Relaxed structures from a DFT study of Sc on Si's site at the Si core of the Frank partial of vacancy type in SiC (P63mc)

They can include metastable forms and reference structures, such as a clean host or a free molecule. Learned potentials proposed many of the starting structures, and made any amorphous part.

The defect in the dipole's cell (C360ScSi359, charge -1), relaxed in r2SCAN:
720
Lattice="15.9459 -19.0004 0.0069 16.0182 19.0004 0.1043 0 0 12.3107" pbc="T T T"
Si 21.267 -10.878 0.045
Si 19.475 -8.43 0.049
C 14.192 -6.487 0.05
C 21.255 -8.989 0.054
Si 24.798 -8.023 0.071
C 19.479 -6.545 0.072
C 24.801 -6.148 0.071
Si 15.979 -5.929 0.068
Si 21.236 -5.857 0.074
C 16.021 -4.059 0.104
C 21.243 -3.999 0.09
C 10.703 -3.707 0.067
Si 17.786 -3.438 0.11
Si 12.543 -3.336 0.104
C 17.85 -1.565 0.148
Si 21.293 -0.926 0.101
C 8.987 2.866 0.119
Si 21.257 3.969 0.147
C 10.689 5.606 0.117
Si 7.119 5.751 0.067
C 21.28 5.837 0.107
C 16.011 5.929 0.123
Si 12.458 6.377 0.119
Si 17.773 6.567 0.115
C 7.129 7.658 0.065
C 12.468 8.255 0.097
C 17.77 8.46 0.091
Si 10.659 8.688 0.087
Si 15.994 9.077 0.091
C 10.663 10.569 0.066
C 12.681 -1.51 0.187
Si 10.973 -0.869 0.235
Si 16.117 -0.935 0.161
C 16.114 0.93 0.191
Si 19.522 1.545 0.215
Si 14.381 1.55 0.207
C 14.29 3.41 0.162
C 19.491 3.418 0.155
Si 10.732 3.748 0.154
Si 16.03 4.056 0.152
C 11.036 0.919 0.294
C 21.244 0.906 0.287
Si 9.217 1.026 0.398
Si 6.353 0.231 1.223
C 4.493 -0.357 1.344
C 25.404 0.58 1.334
C 7.995 -3.318 1.406
C 2.63 -2.902 1.443
Si 4.456 -2.306 1.417
Si 0.793 0.326 1.424
C 16.791 -16.75 1.468
C 18.623 -14.197 1.519
C 13.254 -14.015 1.501
Si 15.044 -13.476 1.513
Si 20.409 -13.514 1.547
C 15.05 -11.56 1.543
C 9.732 -11.099 1.518
Si 13.29 -10.819 1.536
C 7.945 -8.389 1.501
Si 11.514 -8.147 1.538
C 6.164 -5.676 1.476
Si 7.968 -5.225 1.462
C 30.904 -0.303 1.537
Si 27.235 0.563 1.47
C 6.349 2.287 1.479
Si 2.668 2.88 1.468
C 20.404 -11.584 1.574
Si 18.61 -10.992 1.562
C 18.599 -9.094 1.581
C 13.266 -8.927 1.555
C 23.926 -8.741 1.601
Si 16.83 -8.454 1.577
Si 22.125 -8.286 1.596
C 16.84 -6.567 1.604
C 22.127 -6.413 1.611
C 11.516 -6.264 1.556
Si 18.608 -5.935 1.614
Si 13.336 -5.831 1.591
Si 23.872 -5.632 1.601
C 18.638 -4.064 1.642
C 13.391 -3.982 1.638
C 23.855 -3.775 1.599
Si 15.175 -3.418 1.65
Si 20.393 -3.404 1.643
Si 9.812 -3.01 1.609
Si 25.604 -2.955 1.611
C 29.12 -2.932 1.568
Sc 24.016 -1.023 1.56
C 27.423 2.567 1.567
Si 29.217 3.052 1.577
Si 8.037 3.311 1.632
Si 23.889 3.786 1.572
C 8.03 5.221 1.618
C 23.936 5.638 1.589
Si 25.758 6.001 1.601
Si 9.777 6.102 1.647
Si 20.419 6.498 1.642
C 9.798 7.985 1.629
Si 7.983 8.382 1.606
C 15.125 8.421 1.634
C 20.42 8.384 1.621
Si 23.995 8.719 1.608
Si 13.331 8.942 1.631
Si 18.658 9.073 1.625
C 13.323 10.84 1.608
C 18.644 10.973 1.606
Si 11.514 11.303 1.602
Si 22.203 11.412 1.602
Si 16.86 11.631 1.604
C 11.505 13.212 1.59
C 16.844 13.554 1.583
Si 13.221 14.09 1.582
Si 18.639 14.172 1.576
Si 14.977 16.757 1.555
C 15.263 -1.553 1.698
C 20.467 -1.546 1.682
Si 13.54 -0.915 1.724
Si 18.714 -0.941 1.692
C 18.681 0.925 1.748
Si 16.949 1.56 1.73
C 11.676 3.322 1.705
C 22.108 3.322 1.686
C 16.892 3.438 1.695
Si 13.408 3.991 1.696
Si 18.641 4.051 1.689
C 13.371 5.842 1.663
C 18.642 5.928 1.657
Si 15.126 6.536 1.658
C 9.943 -1.178 1.803
C 13.559 0.927 1.756
Si 11.822 1.508 1.808
Si 22.167 1.457 1.865
C 8.759 -0.068 2.046
C 7.278 -0.559 2.611
Si 24.588 1.27 2.843
Si 7.177 -2.51 2.9
Si 3.566 0.306 2.916
C 14.059 -16.683 3.006
Si 15.882 -16.094 3.015
C 15.922 -14.167 3.047
Si 12.39 -13.291 3.044
Si 8.847 -7.851 3.04
C 8.83 -5.951 3.018
Si 5.312 -4.949 3.007
C 5.345 -3.004 2.967
C 1.723 -0.324 2.953
C 28.09 -0.258 3.042
C 3.59 2.239 2.999
Si 5.405 2.91 3.026
Si 17.718 -13.552 3.063
C 17.721 -11.633 3.094
C 12.388 -11.378 3.07
Si 15.947 -10.964 3.088
Si 21.267 -10.878 3.12
Si 10.639 -10.569 3.06
C 15.936 -9.07 3.109
C 21.255 -8.989 3.128
C 10.6 -8.677 3.07
Si 14.178 -8.364 3.101
Si 19.474 -8.431 3.126
Si 24.798 -8.023 3.134
C 14.192 -6.487 3.128
C 19.477 -6.548 3.15
C 24.802 -6.149 3.13
Si 15.979 -5.929 3.146
Si 10.658 -5.572 3.095
Si 26.537 -5.27 3.144
C 10.703 -3.707 3.145
Si 28.173 -2.331 3.109
Si 29.971 0.36 3.075
C 24.71 3.096 3.095
Si 26.565 3.332 3.106
C 5.386 4.874 3.079
C 26.609 5.255 3.138
Si 7.119 5.751 3.144
Si 23.078 6.321 3.138
C 7.129 7.658 3.142
C 23.079 8.199 3.145
C 10.663 10.568 3.144
C 21.305 10.843 3.143
C 15.977 10.979 3.147
Si 14.177 11.552 3.143
Si 19.54 11.583 3.141
C 14.152 13.492 3.124
C 19.529 13.504 3.119
Si 15.931 14.188 3.119
C 15.909 16.117 3.097
Si 17.729 16.751 3.084
Si 21.233 -5.861 3.154
C 16.022 -4.059 3.183
C 21.238 -4.007 3.178
Si 17.787 -3.438 3.189
C 26.541 -3.372 3.162
Si 12.543 -3.336 3.181
Si 22.967 -3.291 3.181
C 17.852 -1.565 3.23
Si 16.119 -0.936 3.238
C 8.987 2.866 3.197
C 14.29 3.41 3.24
C 19.492 3.419 3.231
Si 10.732 3.748 3.232
Si 21.258 3.967 3.218
Si 16.031 4.055 3.23
C 10.688 5.606 3.194
C 21.281 5.836 3.18
C 16.011 5.929 3.2
Si 12.458 6.377 3.197
Si 17.773 6.567 3.192
C 12.468 8.255 3.175
C 17.77 8.46 3.168
Si 10.659 8.688 3.165
Si 21.324 8.95 3.155
Si 15.994 9.076 3.168
C 12.681 -1.51 3.264
C 22.985 -1.478 3.343
Si 10.973 -0.869 3.313
Si 21.289 -0.927 3.277
C 16.114 0.93 3.271
Si 19.531 1.547 3.295
Si 14.382 1.55 3.285
C 11.036 0.919 3.372
C 21.259 0.912 3.378
Si 9.217 1.026 3.476
Si 6.353 0.231 4.301
C 4.493 -0.357 4.422
C 25.288 0.439 4.441
C 16.791 -16.751 4.548
Si 7.968 -5.225 4.539
C 7.995 -3.318 4.484
C 2.63 -2.903 4.521
Si 4.456 -2.306 4.495
Si 0.793 0.325 4.503
Si 2.668 2.88 4.547
C 18.622 -14.198 4.598
C 13.239 -14.034 4.578
Si 15.036 -13.486 4.59
Si 20.409 -13.515 4.625
C 15.045 -11.567 4.62
C 9.733 -11.098 4.596
Si 18.61 -10.993 4.64
Si 13.288 -10.82 4.614
C 13.266 -8.928 4.633
C 7.945 -8.389 4.578
Si 11.513 -8.147 4.616
C 11.516 -6.265 4.634
C 6.164 -5.676 4.553
Si 24.196 -1.11 4.646
C 30.905 -0.304 4.617
Si 27.204 0.521 4.561
C 6.349 2.287 4.557
C 27.375 2.521 4.641
Si 14.979 16.755 4.635
C 20.404 -11.585 4.651
C 18.599 -9.095 4.659
C 23.928 -8.743 4.676
Si 16.83 -8.455 4.655
Si 22.121 -8.301 4.674
C 16.84 -6.567 4.682
C 22.12 -6.437 4.689
Si 18.607 -5.936 4.692
Si 13.336 -5.831 4.669
Si 23.873 -5.712 4.682
C 18.632 -4.067 4.723
C 13.39 -3.983 4.716
C 23.857 -3.906 4.687
Si 15.175 -3.418 4.728
Si 20.381 -3.401 4.726
Si 9.812 -3.011 4.687
Si 25.502 -2.977 4.668
C 29.126 -2.934 4.651
Si 29.195 3.027 4.652
Si 8.036 3.31 4.709
Si 23.884 3.793 4.654
C 8.03 5.22 4.695
C 23.937 5.643 4.667
C 13.372 5.841 4.74
C 18.642 5.928 4.734
Si 25.758 6.002 4.68
Si 9.777 6.1 4.724
Si 15.127 6.535 4.735
Si 20.419 6.498 4.717
C 9.799 7.982 4.706
Si 7.984 8.38 4.682
C 15.126 8.42 4.712
C 20.42 8.384 4.697
Si 23.995 8.72 4.685
Si 13.332 8.94 4.709
Si 18.658 9.072 4.702
C 13.325 10.836 4.686
C 18.644 10.972 4.684
Si 11.515 11.295 4.685
Si 22.203 11.412 4.679
Si 16.86 11.631 4.681
C 11.507 13.198 4.677
C 16.845 13.553 4.661
Si 13.221 14.086 4.661
Si 18.64 14.172 4.653
C 15.262 -1.553 4.776
C 20.417 -1.545 4.798
Si 13.539 -0.915 4.801
Si 18.689 -0.937 4.788
C 13.559 0.927 4.834
C 18.681 0.929 4.828
Si 16.95 1.563 4.809
C 11.677 3.322 4.783
C 22.1 3.349 4.765
C 16.893 3.439 4.772
Si 13.408 3.99 4.774
Si 18.643 4.05 4.766
C 9.942 -1.178 4.88
Si 11.822 1.508 4.885
Si 22.174 1.497 4.946
C 8.758 -0.068 5.124
C 7.278 -0.559 5.689
Si 24.487 1.262 5.911
C 5.345 -3.005 6.044
Si 7.177 -2.511 5.977
C 1.723 -0.325 6.032
Si 3.567 0.306 5.994
C 14.048 -16.691 6.083
Si 15.877 -16.097 6.091
C 15.918 -14.171 6.125
Si 17.716 -13.554 6.14
Si 12.385 -13.298 6.122
C 12.386 -11.383 6.148
Si 10.638 -10.57 6.138
C 10.6 -8.678 6.148
Si 8.846 -7.851 6.117
C 8.83 -5.951 6.096
Si 5.312 -4.949 6.084
C 28.076 -0.272 6.123
C 3.59 2.238 6.077
Si 5.405 2.91 6.104
C 17.72 -11.635 6.171
Si 15.944 -10.968 6.165
Si 21.267 -10.882 6.199
C 15.936 -9.073 6.187
C 21.254 -8.996 6.207
Si 14.178 -8.365 6.179
Si 19.475 -8.432 6.204
Si 24.803 -8.043 6.219
C 14.192 -6.488 6.206
C 19.481 -6.545 6.227
C 24.808 -6.179 6.219
Si 15.978 -5.929 6.224
Si 21.239 -5.862 6.23
Si 10.657 -5.572 6.172
Si 26.527 -5.269 6.214
C 10.702 -3.708 6.222
Si 22.998 -3.316 6.217
C 26.501 -3.342 6.209
Si 28.164 -2.337 6.18
C 23.151 -1.423 6.224
Si 29.967 0.354 6.153
C 24.704 3.087 6.171
Si 26.548 3.32 6.188
C 5.385 4.873 6.157
C 26.605 5.247 6.214
Si 7.119 5.75 6.221
Si 23.078 6.324 6.216
C 7.129 7.656 6.219
C 23.079 8.201 6.223
C 17.771 8.46 6.246
Si 10.662 8.68 6.243
Si 21.323 8.95 6.232
Si 15.994 9.076 6.246
C 10.667 10.556 6.223
C 21.305 10.843 6.22
C 15.978 10.979 6.225
Si 14.178 11.551 6.221
Si 19.54 11.583 6.218
C 14.154 13.491 6.202
C 19.53 13.504 6.197
Si 15.932 14.186 6.197
C 15.911 16.116 6.175
Si 17.731 16.75 6.162
C 16.019 -4.06 6.262
C 21.252 -3.998 6.251
Si 17.783 -3.437 6.268
Si 12.541 -3.336 6.259
C 17.837 -1.566 6.317
C 12.678 -1.51 6.341
Si 16.11 -0.935 6.322
Si 21.346 -0.921 6.31
C 16.114 0.931 6.349
C 8.986 2.866 6.274
C 14.291 3.411 6.318
C 19.494 3.418 6.309
Si 10.731 3.748 6.309
Si 21.254 3.979 6.298
Si 16.031 4.055 6.308
C 10.689 5.605 6.271
C 21.279 5.844 6.259
C 16.011 5.929 6.278
Si 12.459 6.375 6.274
Si 17.773 6.567 6.27
C 12.471 8.251 6.252
Si 10.971 -0.869 6.39
C 11.035 0.919 6.449
Si 19.538 1.545 6.373
Si 14.381 1.551 6.363
C 21.275 0.912 6.452
Si 9.216 1.026 6.553
Si 6.353 0.231 7.378
C 4.493 -0.357 7.499
C 25.264 0.454 7.505
C 16.787 -16.752 7.624
C 6.164 -5.677 7.631
Si 7.968 -5.225 7.617
C 7.994 -3.318 7.561
C 2.631 -2.903 7.599
Si 4.457 -2.307 7.572
Si 0.792 0.323 7.58
Si 27.19 0.526 7.636
C 6.349 2.287 7.635
Si 2.666 2.879 7.624
C 18.621 -14.199 7.675
C 13.237 -14.037 7.656
Si 15.034 -13.488 7.668
Si 20.408 -13.516 7.703
C 15.044 -11.569 7.698
C 20.404 -11.587 7.73
C 9.732 -11.1 7.673
Si 18.61 -10.994 7.717
Si 13.287 -10.822 7.691
C 18.599 -9.095 7.737
C 13.265 -8.93 7.71
Si 16.831 -8.455 7.732
C 7.945 -8.388 7.656
Si 11.513 -8.147 7.694
C 11.515 -6.265 7.711
Si 13.335 -5.832 7.747
Si 25.502 -2.979 7.749
C 29.117 -2.937 7.723
Si 24.227 -1.109 7.697
C 30.901 -0.307 7.694
C 27.371 2.519 7.719
Si 29.19 3.024 7.731
Si 23.882 3.793 7.73
C 23.935 5.643 7.742
C 11.501 13.211 7.747
C 16.845 13.553 7.738
Si 13.221 14.086 7.737
Si 18.64 14.172 7.731
Si 14.976 16.753 7.71
C 23.927 -8.75 7.757
Si 22.121 -8.304 7.752
C 16.842 -6.567 7.759
C 22.12 -6.438 7.766
Si 18.61 -5.935 7.769
Si 23.872 -5.715 7.757
C 18.64 -4.063 7.798
C 13.388 -3.983 7.793
C 23.85 -3.9 7.753
Si 15.171 -3.418 7.805
Si 20.394 -3.403 7.798
Si 9.812 -3.011 7.765
C 20.472 -1.545 7.839
Si 18.715 -0.94 7.849
Si 8.036 3.31 7.787
C 22.096 3.353 7.843
Si 18.644 4.05 7.844
C 8.03 5.22 7.774
C 13.372 5.84 7.818
C 18.643 5.927 7.812
Si 25.757 6 7.757
Si 9.778 6.098 7.802
Si 15.127 6.535 7.813
Si 20.418 6.501 7.797
C 9.799 7.979 7.784
Si 7.984 8.375 7.761
C 15.126 8.421 7.79
C 20.42 8.386 7.776
Si 23.995 8.72 7.763
Si 13.332 8.94 7.787
Si 18.658 9.073 7.78
C 13.323 10.838 7.764
C 18.644 10.973 7.761
Si 11.513 11.298 7.759
Si 22.203 11.412 7.757
Si 16.861 11.631 7.759
C 15.251 -1.554 7.853
Si 13.532 -0.914 7.879
C 13.557 0.928 7.911
C 18.689 0.926 7.904
Si 16.953 1.56 7.886
C 11.676 3.322 7.86
C 16.894 3.437 7.85
Si 13.408 3.99 7.852
C 9.942 -1.178 7.959
Si 11.82 1.508 7.963
Si 22.17 1.504 8.033
C 8.758 -0.068 8.202
C 7.278 -0.559 8.767
Si 24.484 1.27 8.989
C 5.345 -3.004 9.122
Si 7.177 -2.51 9.055
C 1.724 -0.325 9.108
Si 3.567 0.306 9.071
C 14.046 -16.691 9.16
Si 15.876 -16.098 9.169
C 15.917 -14.171 9.202
Si 17.716 -13.554 9.217
Si 12.385 -13.298 9.2
C 17.72 -11.635 9.249
C 12.386 -11.383 9.226
Si 15.944 -10.968 9.242
Si 10.638 -10.57 9.215
C 10.6 -8.678 9.226
Si 8.846 -7.851 9.195
C 8.83 -5.951 9.174
Si 10.657 -5.572 9.25
Si 5.312 -4.949 9.162
C 23.151 -1.423 9.226
C 28.068 -0.272 9.196
Si 29.964 0.353 9.229
C 3.59 2.238 9.154
Si 5.405 2.91 9.182
C 24.702 3.092 9.246
C 5.385 4.873 9.235
Si 17.73 16.75 9.239
Si 21.267 -10.881 9.277
C 15.936 -9.073 9.263
C 21.254 -8.995 9.286
Si 14.178 -8.365 9.256
Si 19.475 -8.431 9.282
Si 24.803 -8.042 9.297
C 14.192 -6.488 9.282
C 19.481 -6.545 9.305
C 24.807 -6.178 9.293
Si 15.978 -5.929 9.301
Si 21.239 -5.861 9.309
Si 26.526 -5.267 9.293
C 16.019 -4.06 9.336
C 21.252 -3.997 9.328
C 10.702 -3.708 9.3
Si 17.783 -3.438 9.341
Si 12.541 -3.336 9.337
Si 22.998 -3.315 9.288
C 26.5 -3.339 9.286
Si 28.163 -2.337 9.257
Si 26.547 3.321 9.269
C 26.605 5.247 9.292
C 10.689 5.605 9.35
Si 7.119 5.75 9.3
C 21.279 5.844 9.339
Si 23.077 6.325 9.293
Si 17.773 6.567 9.348
C 7.129 7.656 9.299
C 23.078 8.202 9.3
C 12.471 8.252 9.33
C 17.771 8.46 9.324
Si 10.662 8.681 9.32
Si 21.323 8.951 9.311
Si 15.994 9.076 9.324
C 10.667 10.558 9.299
C 21.305 10.843 9.299
C 15.978 10.979 9.302
Si 14.177 11.551 9.298
Si 19.54 11.583 9.296
C 14.153 13.49 9.278
C 19.53 13.504 9.275
Si 15.932 14.186 9.273
C 15.911 16.115 9.25
C 17.837 -1.566 9.371
C 12.678 -1.51 9.421
Si 16.109 -0.935 9.388
Si 21.348 -0.923 9.381
C 16.112 0.931 9.422
Si 14.38 1.551 9.439
C 8.986 2.866 9.352
C 14.29 3.411 9.395
C 19.494 3.417 9.388
Si 10.732 3.748 9.387
Si 21.254 3.98 9.379
Si 16.031 4.055 9.385
C 16.011 5.929 9.356
Si 12.459 6.375 9.352
Si 10.971 -0.869 9.469
C 11.035 0.92 9.527
C 21.274 0.909 9.535
Si 19.537 1.544 9.454
Si 9.216 1.026 9.631
Si 6.353 0.231 10.456
C 7.995 -3.318 10.639
Si 4.456 -2.306 10.65
C 4.493 -0.357 10.577
C 25.256 0.456 10.571
C 16.79 -16.751 10.7
C 13.238 -14.035 10.734
Si 15.035 -13.486 10.746
C 7.945 -8.389 10.734
C 6.164 -5.676 10.709
Si 7.968 -5.225 10.695
C 2.63 -2.903 10.676
Si 24.194 -1.103 10.744
Si 0.794 0.324 10.656
Si 27.188 0.525 10.715
C 6.349 2.287 10.712
Si 2.668 2.879 10.701
C 18.622 -14.198 10.752
Si 20.409 -13.515 10.781
C 15.045 -11.567 10.776
C 20.404 -11.585 10.808
C 9.733 -11.098 10.751
Si 18.61 -10.993 10.794
Si 13.288 -10.82 10.769
C 18.599 -9.094 10.814
C 13.266 -8.928 10.787
C 23.928 -8.742 10.838
Si 16.83 -8.455 10.809
Si 22.121 -8.3 10.829
Si 11.513 -8.147 10.771
C 16.84 -6.567 10.836
C 22.12 -6.435 10.844
C 11.516 -6.265 10.789
Si 18.607 -5.936 10.846
Si 13.336 -5.831 10.824
Si 23.874 -5.71 10.832
C 23.859 -3.902 10.821
Si 9.812 -3.011 10.843
Si 25.5 -2.969 10.832
C 29.124 -2.935 10.796
C 30.906 -0.305 10.767
C 27.372 2.52 10.798
Si 29.193 3.025 10.81
Si 23.884 3.797 10.808
C 23.935 5.647 10.819
Si 25.757 6.002 10.835
Si 7.984 8.38 10.841
Si 23.995 8.719 10.841
C 13.324 10.838 10.842
C 18.644 10.973 10.839
Si 11.514 11.298 10.833
Si 22.203 11.412 10.835
Si 16.86 11.631 10.837
C 11.504 13.204 10.819
C 16.845 13.553 10.816
Si 13.221 14.087 10.813
Si 18.64 14.172 10.809
Si 14.978 16.754 10.785
C 18.633 -4.067 10.873
C 13.39 -3.982 10.871
Si 15.174 -3.418 10.882
Si 20.381 -3.402 10.87
C 15.262 -1.553 10.93
C 20.414 -1.547 10.883
Si 18.686 -0.938 10.91
Si 8.036 3.311 10.865
C 11.676 3.322 10.938
C 22.099 3.349 10.921
C 16.892 3.439 10.927
Si 13.408 3.99 10.93
Si 18.642 4.051 10.922
C 8.03 5.22 10.852
C 13.372 5.841 10.897
C 18.642 5.928 10.89
Si 9.777 6.1 10.88
Si 15.127 6.535 10.891
Si 20.419 6.499 10.877
C 9.799 7.983 10.862
C 15.126 8.421 10.867
C 20.42 8.384 10.855
Si 13.332 8.941 10.864
Si 18.658 9.073 10.858
C 9.942 -1.178 11.037
Si 13.539 -0.915 10.957
C 13.559 0.927 10.989
C 18.675 0.928 10.976
Si 11.821 1.508 11.041
Si 16.946 1.563 10.96
Si 22.172 1.499 11.119
C 8.758 -0.068 11.28
C 7.278 -0.559 11.845
Si 7.177 -2.51 12.133
C 22.995 -1.462 12.108
Si 3.567 0.306 12.149
Si 24.529 1.275 12.088
C 14.057 -16.684 12.236
Si 15.882 -16.094 12.245
Si 5.312 -4.949 12.24
C 5.345 -3.004 12.2
C 1.723 -0.324 12.186
C 3.59 2.239 12.232
C 15.922 -14.167 12.279
Si 17.718 -13.552 12.294
Si 12.39 -13.291 12.278
C 17.721 -11.634 12.326
C 12.388 -11.378 12.303
Si 15.947 -10.964 12.319
Si 10.639 -10.569 12.293
C 15.936 -9.071 12.341
C 10.6 -8.677 12.304
Si 14.178 -8.364 12.333
Si 8.847 -7.851 12.273
C 8.83 -5.951 12.251
Si 10.658 -5.572 12.328
C 26.53 -3.356 12.343
Si 22.974 -3.283 12.325
Si 28.171 -2.329 12.329
C 28.091 -0.265 12.266
Si 29.972 0.358 12.302
Si 5.405 2.91 12.259
C 24.712 3.107 12.318
C 5.386 4.874 12.312
C 15.909 16.117 12.329
Si 17.729 16.751 12.317
Si 26.532 -5.263 12.366
Si 26.56 3.33 12.353
C 26.61 5.255 12.369
Si 23.078 6.321 12.372
C 23.078 8.199 12.379
Si 21.324 8.95 12.389
C 21.305 10.843 12.376
C 15.977 10.979 12.38
Si 14.177 11.552 12.376
Si 19.54 11.583 12.374
C 14.152 13.493 12.356
C 19.529 13.504 12.352
Si 15.931 14.188 12.351
